Calculated properties

| formula | symmetry | system | functional | magnetic moment [μB per atom] |
|---|---|---|---|---|
| FeMn₃Te₄ | #12 | - | r2SCAN | 0.12 |
| FePd₆Au | #123 | ε_biax = +1% in the (110) plane | PBE | 0.61 |